With HSE06, we obtain for the tetragonal Ir1 Pt1 Sn4 (101) surface [P4/mmm] (film thickness 14.8 Å) a calculated band gap of 0.00 eV.
Calculations on the rhombohedral Co5 Te6 (10-11) surface [R-3] (film thickness 10.8 Å) with SG4 yield a work function of 4.47 eV.
Calculations on the (110) surface of Ir3InAl2 [P4/mmm] (10.5 Å film) with MS1 yield a density of states within about 0.2 eV of the Fermi level of 0.438 states/eV per atom.
Calculations on rhombohedral scandium sesquitelluride (Sc2Te3) [R-3c] with OFR2 (remark: doubtful: it includes the strain energy of another functional's geometry) yield a formation energy of -1.31 eV per atom.
With PBEsol, we obtain for a substitutional Br impurity at the F site (Br_{F}) in rhombohedral F6 Pb1 Pd1 [R-3] (1-in-24 replacement) a substitution energy of 1.58 eV.
With SevenNet-0 (machine-learned potential), we obtain for the tetragonal Br2 H1 Tl1 (100) surface [I4/mcm] (film thickness 7.3 Å) (remark: doubtful: the reference from which the result counts may be unsound) a surface energy of -0.01 J/m².
Calculations on a neutral Ti vacancy in Zr2TiIn [P4/mmm] (32-atom cell) with r2SCAN yield a density of states within about 0.4 eV of the Fermi level of 1.070 states/eV per atom.
Calculations on a neutral Ga-site vacancy (V_{Ga}) in trigonal Ag1 Ga1 Sc1 [P31m] (pure-element reservoirs, 27-atom supercell) with HSE06 (remark: doubtful: it includes the strain energy of another functional's geometry) yield a formation energy of 2.22 eV.
With r2SCAN, we obtain for monoclinic Ga4 La1 Sc1 Zn8 [C2/m] a density of 6.841 g/cm³, a mean distance to the nearest neighbour of 2.593 Å, a lattice constant a of 8.166 Å, a lattice constant b of 8.116 Å, a lattice constant c of 7.508 Å and a β of the conventional cell of 105.9 °.
Calculations on the monoclinic Cd1 Se3 Zn2 (010) surface [Cc] (film thickness 18.4 Å) with r2SCAN yield an electron affinity of 4.11 eV.
Calculations on monoclinic Be1 Cd1 Mg1 Se3 [Cc] with SCAN yield a calculated band gap of 2.44 eV.
Calculations on the cubic As1 Mn1 Ru2 (110) surface [Fm-3m] (film thickness 6.3 Å) with r2SCAN yield a density of states within about 0.2 eV of the Fermi level of 0.690 states/eV per atom, a spin polarisation near the Fermi level of 22.33 % and a largest spin moment on one atom of 3.930 μB.